Computed values

When a (112̄0)-oriented surface of silver bismuth sulfide (AgBiS₂) in R3̄m (slab thickness = 4.0 Å) is calculated with PBE (remark: doubtful: it includes the strain energy of another functional's geometry), the surface energy is 0.21 J/m2.
We ran PBEsol on the (10-10) surface of Rb2SnF6 in P-3m1 (21.4 Å film) (remark: doubtful: it includes the strain energy of another functional's geometry) and found that its surface energy is 0.24 J/m2.
Measurements on NaCl (Fm-3m) find a surface energy of 0.3 J/m² (experimental). When a (110)-oriented surface of rock-salt NaCl (slab thickness = 6.0 Å) is calculated with PBE+D3 (remark: doubtful: it includes the strain energy of another functional's geometry), the surface energy is 0.50 J/m2.
We ran PBEsol on a (010)-oriented surface of cotunnite-type CaH₂ (slab thickness = 3.5 Å) and found that its surface energy is 0.66 J/m2.
When a (001)-oriented surface of ordered W₀.₅Mo₀.₅Si₂ in I4₁/amd (slab thickness = 7.8 Å) is calculated with MACE-MPA-0 (machine-learned potential), the surface energy is 2.32 J/m2.
When a (010)-oriented surface of palladium nickel germanide (PdNiGe₂) in P2₁/m (slab thickness = 7.0 Å) is calculated with BLYP (remark: doubtful: it includes the strain energy of another functional's geometry), the surface energy is 0.73 J/m2.
In experiments on ZnTe (F-43m), the surface energy is 0.56 J/m² ((110) face, fracture energy, fracture experiments). We ran AM05 on a (112̄0)-oriented surface of wurtzite ZnTe in P6₃mc (slab thickness = 8.6 Å) (remark: doubtful: it includes the strain energy of another functional's geometry) and found that its surface energy is 0.22 J/m2.
When the (010) surface of Cd3ZnSe4 in Cm (10.5 Å film) is calculated with PET-OMAD-S+D3(BJ) (machine-learned potential), the surface energy is 0.53 J/m2.
We ran PBE on a (100)-oriented surface of La₃Pb₇ intermetallic in Cmmm (slab thickness = 4.8 Å) (remark: doubtful: it includes the strain energy of another functional's geometry) and found that its surface energy is 0.64 J/m2.
When the (100) surface of Pt2GaSb in Pmn21 (5.7 Å film) is calculated with PBE (remark: doubtful: it includes the strain energy of another functional's geometry), the surface energy is 0.99 J/m2.
When a (110)-oriented surface of CaHF in F4̄3m (slab thickness = 9.5 Å) is calculated with PBE+D3(BJ), the surface energy is 0.78 J/m2.
When a (010)-oriented surface of yttrium chloride (Y₂Cl₃) in C2/m (slab thickness = 5.8 Å) is calculated with PET-MAD-S 1.6 (machine-learned potential), the surface energy is 0.66 J/m2.